r²SCAN+rVV10 predicts that Ti6AuZn in Pm-3 has a bulk modulus of 133 GPa.